First-principles data

NbTe4 (P4/mcc, no. 124), (100) slab, outermost layer Te, subsurface Te and Nb by r2SCAN+rVV10 → surface formation energy 0.27 J m-2
Hf4TiN5 (I4/m), (100) surface, ending in half a plane of TiN over HfN by r²SCAN → surface formation energy 2.04 J m-2
MgH2Se2O8 (P21/c, no. 14), (011) slab, outermost layer O (out of HO), subsurface half a layer of O, Se, H, H (out of HO) and 2 O by r²SCAN → surface formation energy 0.26 J m-2
BiInSe2 (C2/m, no. 12), (001) slab, outermost layer half a layer of In, subsurface Se by r2SCAN+rVV10 → surface formation energy 0.47 J m-2
HfZrO4 (P21/c, no. 14), (11-1) slab, outermost layer O, subsurface HfZrO2 by r²SCAN → surface formation energy 1.19 J m-2
CuTi2O2(PO4)2 (P21/c), (10-2) surface, ending in O over O and Ti by r²SCAN → surface formation energy 0.88 J m-2
Ti2NbBi (P4/mmm, no. 123), (110) slab, outermost layer Ti2NbBi, subsurface Ti2NbBi by r²SCAN → surface formation energy 1.24 J m-2
CaY2Cu3 (P4/mmm, no. 123), (001) slab, outermost layer half a layer of Ca, subsurface Cu by r²SCAN → surface formation energy 1.01 J m-2
YPdZn2 (Cmcm, no. 63), (010) slab, outermost layer Y, subsurface 2 Zn by r²SCAN → surface formation energy 1.16 J m-2
Mn3Sn2 (Pnma, no. 62), (001) slab, outermost layer Sn, subsurface Mn by r²SCAN → surface formation energy 0.95 J m-2
GdZnAsO (P4/nmm, no. 129), (101) slab, outermost layer Gd, subsurface ZnO by r²SCAN → surface formation energy 0.92 J m-2
MnPtAl (P63/mmc, no. 194), (0001) slab, outermost layer half a layer of Mn, subsurface PtAl by r²SCAN → surface formation energy 1.45 J m-2
FeCr2Te4 (C2/m, no. 12), (20-1) slab, outermost layer Te, subsurface Cr by r²SCAN → surface formation energy 0.29 J m-2
IrCuAl2 (Cmme), (110) surface, ending in IrCuAl2 over IrCuAl2 by r²SCAN → surface formation energy 1.75 J m-2
ZnSiAsP (Cc, no. 9), (010) slab, outermost layer ZnAs, subsurface SiP by r²SCAN → surface formation energy 0.88 J m-2
BaRh2Ge2 (I4/mmm, no. 139), (001) slab, outermost layer half a layer of Ba, subsurface Ge by r²SCAN → surface formation energy 0.78 J m-2